Compound; Case; Method; Remark; Standard Gibbs energy difference (products − reactants) at 25 °C [kJ mol⁻¹]
aqueous conversion of [Fe(C2H3O3)(H2O)4]²⁺ (octahedral, sextet, ligand bound by 1 alcohol O and 1 carboxyl O, protonated at carboxyl O) to [Fe(C2H3O3)(H2O)5]²⁺ (octahedral, sextet, ligand bound by 1 alcohol O, protonated at carboxyl O); "balanced by liquid water; ligand, in any protonation state: glycolate"; ωB97M-V/SMD//B3LYP-D4 with 12 explicit outer waters and a learned potential's vibrations; "not checked against measurements; unsure by about 10 kJ/mol"; 17.0
aqueous conversion of [Fe(C6H5O2)(H2O)4]²⁺ (octahedral, sextet, ligand bound by 1 phenolic O and 1 phenolic OH, protonated at coordinated phenolic O) to [Fe(C6H5O2)(H2O)5]²⁺ (octahedral, sextet, ligand bound by 1 phenolic O, protonated at phenolic O); "balanced by liquid water; ligand, in any protonation state: catecholate"; PBE0-D3(BJ)/SMD//B3LYP-D4 with no outer waters; "not checked against measurements; a ligand is largely a radical, so the oxidation state is only formal"; 3.1